Calculated properties

DFT (r2SCAN) run on fcc Al Σ3(112)[1-10] symmetrical tilt grain boundary with Ti solute, on an Al site at a distance of 3.7 Å from the grain boundary plane, 1 solute atom per 0.78 nm² of boundary (remark: this method missed its lab check; may depend on the cell's size) finished: impurity segregation energy with respect to the substitutional position in bulk Al (negative = attractive) = 0.07 eV